First-principles data

With DFT-LDA, we obtain for Ge2Bi2Te5 (Cm) (+2% biaxial strain in the (010) plane) (remark: doubtful: the gap is so narrow that the bands may be inverted) a hole eff. mass (directional harmonic avg.) of 0.308 m_0.
With DFT (PBE), we obtain for ScSnSe2I (I-4m2) an elastic-constant Debye temperature TD of 167.9 K.
With DFT (PBE), we obtain for TlSbO₂ (P4mm, No. 99) a calculated band gap Eg of 1.13 eV.
Calculations on La2PbZrO6 (R-3) with PBE+U yield a compression modulus of 87 GPa.
With DFT (PBE), we obtain for WSiC2 (P63mc) (-1.2% biaxial strain in the (10-10) plane) a V/N of 11.6 Å³/atom.
Calculations on the lutetium gold aluminum selenide Lu₂AuAlSe₅ (P3m1, No. 156) with DFT-LDA yield a calculated band gap Eg of 0.00 eV.
With optB88-vdW, we obtain for ordered Mo₀.₂₅W₀.₇₅ (Fm3̄m, No. 225) (+2% biaxial strain in the (001) plane, other dimensions held) a strain energy of 26.17 meV/atom and a mean in-plane stress σ∥ (positive = tensile) of 12.43 GPa.
Calculations on tetragonal SrHfO₃ (I4/mcm, No. 140) with r2SCAN meta-GGA yield an electron band mass of 0.64 m_0.
Calculations on Ni3Pt (Fm-3m) with DFT (PBE) yield a V/N of 12.3 Å³/atom.
With DFT (PBEsol), we obtain for the tin lead sulfide SnPb₃S₄ (Cmmm, No. 65) a formation energy per atom of -0.52 eV per atom.
Calculations on Cs3KAg2As2 (Pm) with PET-OMat-S (machine-learned potential) (remark: without LO-TO splitting) yield a highest Γ-point phonon frequency of 200 cm-1.
With SevenNet-0 (machine-learned potential), we obtain for Ga5AlAs6 (Cm) a V/N of 23.7 Å³/atom.
With DFT (PBEsol), we obtain for LiInO2 (P41212) a static εr of 7.8.
Calculations on ordered Ge₀.₃₇₅Si₀.₆₂₅ (Cmm2, No. 35) (+1.6% uniaxial strain along [010]) with AM05 yield a strain energy of 2.395 meV/atom and a stress along the uniaxial loading direction (positive for tension) of 2.258 GPa.
With WC, we obtain for the Pd-Ni compound Pd₄Ni₃ (R3̄m, No. 166) (+3% biaxial strain in the (0001) plane) a net magnetic moment μ of 0.51 μB/atom.
With DFT (PBE), we obtain for PbTiO2S (P4/mmm) (on the lattice of PbHfO2S) a mean nearest-neighbour distance of 2.341 Å and an average distance from the Ti site to its 4 nearest neighbors of 2.064 Å.